Computed values

We ran GGA-PBE on Li7Al3SiAs (R3m) and found that its energy of formation is -0.3 eV per atom.

We ran r2SCAN+rVV10 on GdLa$_{2}$O$_{4}$Br (P4/mmm, No. 123) and found that its energy of formation is -3.5 eV per atom.